formula & space group & method & remark & electron mean free path λ at 295 K, from the ρλ product and the phonon-limited resistivity [nm] & current-weighted electron mean free path at 295 K [nm] \\
\hline
NiSi2 & Fm-3m & PBEsol + Boltzmann transport & the same calculation in r2SCAN missed its lab check & 11.9 & 13.7 \\
L21 Ni$_2$ScAl & - & r²SCAN + Boltzmann transport & this method missed its lab check & 6.59 & 7.27 \\